When Bi2Po2Te (space group #166) is calculated with optB86b-vdW, the enthalpy of formation is -0.14 eV per atom.
We ran r2SCAN+rVV10 on PtZnSn (space group #216) and found that its enthalpy of formation is -0.48 eV per atom.
We ran HSE06 on KAuO2 (space group #63) and found that its enthalpy of formation is -0.74 eV per atom.
We ran r2SCAN on SrCaPd (space group #62) and found that its enthalpy of formation is -0.49 eV per atom.
We ran r2SCAN on CaPtP (space group #194) and found that its enthalpy of formation is -1.26 eV per atom.
When Zr3OsGa5 (space group #189) is calculated with PBEsol, the enthalpy of formation is -0.60 eV per atom.
When Rb2Na2Li2Te5 (space group #44) is calculated with r2SCAN, the enthalpy of formation is -0.98 eV per atom.
We ran r2SCAN+D4 on NbOCl2 (space group #5) and found that its enthalpy of formation is -2.12 eV per atom. Experiment gives it a formation enthalpy of -185.1 kcal/mol (298 K).
When scheelite-type NaTcO4 is calculated with r2SCAN+rVV10, the enthalpy of formation is -1.79 eV per atom.
When CaGeSi (space group #109) is calculated with PBEsol, the enthalpy of formation is -0.42 eV per atom.
We ran r2SCAN on CaPt2Be2 (space group I4/mmm) and found that its enthalpy of formation is -0.75 eV per atom.
When Ge2BrCl3 (space group #7) is calculated with optB86b-vdW, the enthalpy of formation is -0.86 eV per atom.
When CaGaF5 (space group #15) is calculated with r2SCAN, the enthalpy of formation is -3.48 eV per atom.
We ran r2SCAN on Ti2CN (space group #166) and found that its enthalpy of formation is -1.47 eV per atom.
We ran BEEF-vdW on CsLa2Te3 (space group #160) and found that its enthalpy of formation is -1.52 eV per atom.
When SrPt (space group Cmcm) is calculated with r2SCAN, the enthalpy of formation is -0.87 eV per atom.